Calculated properties

a-InGaZnO₄ (cooling rate 270 K/ps), Zn atom (bonded to 4 O; 2.91 Å from the defect) at interstitial H (charge +1; as a hydroxyl; nearest metals Ga at 2.4 Å, Zn at 2.4 Å, Zn at 2.6 Å, Zn at 2.9 Å and Zn at 3.2 Å) by r²SCAN (remark: such values missed their lab check; a learned potential made the glass) -> ⁶⁷Zn NMR quadrupolar coupling parameter C_Q -24.1 MHz, quadrupolar asymmetry parameter ηQ 0.24
(101)-oriented α-cristobalite SiO₂ whose surface, originally holding 4.9 F/nm², has lost 2.5 O/nm² and gained 2 F for every O lost, 1.63 nm² cell by r2SCAN+rVV10 -> number of cleaved back bonds in the supercell 0.0